DFT results

We ran DD-r2SCAN + one-dimensional multiphonon theory with HSE06 coupling on Cu on In's site in bixbyite In2O3 (Ia-3) (on the In site with 6 O neighbours at a mean 2.18 Å, net spin 3 μB at charge +1 and 2 μB at charge 0) (remark: the spin is unsure; from an extrapolated curve; other routes probably dominate; such values missed their lab check badly, and real capture can be far faster) and found that its direct MPE electron capture cross section at 300 K (initial charge +1) is 1.1e-21 cm².
When initially bare amorphous HfO2, after replacing 5.0 O per nm² by 2 F each (1.20 nm² cell) is calculated with RPBE//r2SCAN+rVV10 (remark: a rebuilt layer, which a real surface needn't reach; one patch of a glass that a learned potential made), the shift of the vacuum level from the unmodified surface, relative to the potential deep in the slab is 0.77 eV.
When F2 adsorbed on bare TiN(100) (coverage 0.86 per nm², reacted: split into 2 × F (on Ti), 1 F-F bond opened) is calculated with rev-vdW-DF2 (remark: the same calculation in r2SCAN+rVV10 missed its lab check), the reactive adsorption energy E<sub>ads</sub> vs. gas-phase adsorbate (more negative = stronger binding) is -8.55 eV.
When a freestanding 0.59-nm-thick (101)-oriented thin film of MoSi<sub>2</sub> (I4/mmm, No. 139) (slab of 6 atomic planes cleaved to leave Si 0.99 Å above the underlying Mo plane on each face, conduction along [1-1-1] at 300 K) is calculated with PBEsol + non-self-consistent spin-orbit coupling on rescaled r2SCAN geometries (remark: not checked against measurements), the ballistic conductance per unit width G/W is 4.51 G₀/nm, the specific ballistic conductance G<sub>b</sub>/A is 0.591 ×10¹⁵ S/m², the area-normalized ballistic conductance relative to bulk is 3.81 and the conductivity ratio σ/σ<sub>bulk</sub> assuming equal, constant relaxation times is 2.29.